Computed values

SnLaCs [Pnma] / DFT-r2SCAN / density: 5.08 g/cm³ / cohesive energy: 3.11 eV/atom
V3Li5O8 [C2/m] / r²SCAN+U / density: 3.83 g/cm³ / energy above competing phases: 37 meV/atom
Tc2NiMgO6 [R3] / r²SCAN+U / density: 5.90 g/cm³
Nb6Zr3Mg [P4mm] / DFT-r2SCAN / density: 7.09 g/cm³ / energy above competing phases: 38 meV/atom / cohesive energy: 5.70 eV/atom / states at Fermi level: 1.31 per eV per atom
VBr2Cl [Fddd] / r²SCAN+U+rVV10 / density: 3.88 g/cm³ / energy above competing phases: 4 meV/atom
BiBa2At [R-3m] / r²SCAN+rVV10 / density: 6.06 g/cm³ / energy above competing phases: -25 meV/atom
ZnMnP [P4/nmm] / DFT-r2SCAN / density: 5.81 g/cm³ / energy above competing phases: 76 meV/atom / cohesive energy: 3.01 eV/atom / states at Fermi level: 0.29 per eV per atom
BiRh2Mn [Fm-3m] / DFT-r2SCAN / density: 11.72 g/cm³ / energy above competing phases: 106 meV/atom / cohesive energy: 4.30 eV/atom / states at Fermi level: 0.40 per eV per atom